First-principles data

C54 TiGe2, (001)-oriented surface, t_film = 8.7 Å; r2SCAN; density of states within about 0.2 eV of the Fermi energy 0.824 states/eV per atom
In2PSb in R3m; PBE; density of states within about 0.4 eV of the Fermi energy 0.074 states/eV per atom
MgO in Fm-3m, neutral hydrogen at an interstitial site (H_i), 32 atoms per supercell; revPBE+D3(BJ); total spin magnetic moment of the cell 1 μB; maximum atom-resolved spin moment 0.682 μB
wurtzite CuCl, (11-20)-oriented surface, t_film = 7.7 Å; CHGNet 0.3.0 (machine-learned potential); surface energy -0.05 J m⁻²
rock-salt CrN in Fm-3m, (110) surface, 7.2 Å film; PBEsol (remark: not the ground state; doubtful); density of states within about 0.2 eV of the Fermi energy 0.935 states/eV per atom; near-EF spin polarization 28.31 %; maximum atom-resolved spin moment 2.099 μB
SrCaSi in Pnma; LDA; E_f -0.52 eV/atom
BiSb3Se2Te4 in Cm, sheet, number of layers: 1; PBEsol+D3(BJ) (remark: doubtful: it includes the strain energy of another functional's geometry); E_f -0.09 eV/atom
BiSbS2I2 in Pmc21, lead-for-bismuth substitution (Pb_Bi), 1 of 4 replaced; PET-OMat-S+D3(BJ) (machine-learned potential); ΔE_sub 0.02 eV
HfTiN2 in P-6m2, (11-20) surface, 7.6 Å film; PBE (remark: doubtful: it includes the strain energy of another functional's geometry); surface energy 2.70 J m⁻²
LiFeTiO4 in C2, neutral oxygen vacancy (V_O) (site 3 of 4), 28 atoms per supercell; PBE; mean radial displacement of the defect's first coordination shell (positive outward) 0.030 Å; max. displacement of host atoms 2.221 Å
Mg3Zn2O5 in I4/mmm, (110)-oriented surface, t_film = 8.5 Å; B3LYP; VBM depth below vacuum 6.01 eV
zinc-blende SiGe, (110)-oriented surface, 4.0-Å-thick slab passivated with hydrogen; revTPSS; theoretical energy gap 2.20 eV [observed: Si0.5Ge0.5 (alloy, amorphous): optical gap = 1.45 eV (film, hydrogenated a-Si,Ge:H, about 50 at.% Ge, glow discharge, Tauc plot)]
Ga3AlP4 in P3m1, neutral phosphorus vacancy (V_P) (site 3 of 4), 32 atoms per supercell; PBE (remark: doubtful: the moment doesn't fit the electron count, so bands are partly filled on this k-mesh); total spin magnetic moment of the cell 0.506 μB; maximum atom-resolved spin moment 0.036 μB
KH in Fm-3m, (001)-oriented surface, t_film = 16.8 Å; PBEsol; height difference between the highest and lowest nuclei in the film 14.03 Å
As2SeS2, sheet; PBEsol (remark: doubtful: it includes the strain energy of another functional's geometry); ΔE_mix vs. isostructural 2D As2S3 and 2D As2Se3 7.837 meV/atom
Ga2AlN3 in P3m1, neutral aluminum vacancy (V_Al) (site 2 of 2), pure-element reservoirs, 48-atom supercell; SevenNet-0+D3(BJ) (machine-learned potential); E_form 9.54 eV
wurtzite AlN, (11-20)-oriented surface, t_film = 6.2 Å; MEAM (force field); surface energy 1.78 J m⁻²
Hf3Ge2 in P4/mbm, (100) surface, 3.5 Å film; r2SCAN (remark: doubtful: it includes the strain energy of another functional's geometry); surface energy 2.32 J m⁻²
Al2AsBi in R3m, (11-20)-oriented surface, t_film = 4.3 Å; PBE; average nearest-neighbor distance 2.511 Å; height difference between the highest and lowest nuclei in the film 3.147 Å; minimum interatomic distance 2.427 Å
argutite (GeO2), neutral fluorine at an interstitial site (F_i), 24 atoms per supercell; PBE; total spin magnetic moment of the cell 1 μB; maximum atom-resolved spin moment 0.552 μB
LiPSe2 in Cc; r2SCAN; electron effective mass 0.40 m₀
Nb2AlC MAX phase, (11-20)-oriented surface, t_film = 4.6 Å; PBEsol; surface energy 2.82 J m⁻²
MoSeTe in P-3m1, sheet, 4L; PBE+D3(BJ); cleavage energy 0.66 J m⁻²
Sb4P3Cl3 in Pm, sulfur-for-chlorine substitution (S_Cl) (site 6 of 6), x_S = 16.7%; vdW-DF-cx; density of states within about 0.4 eV of the Fermi energy 0.180 states/eV per atom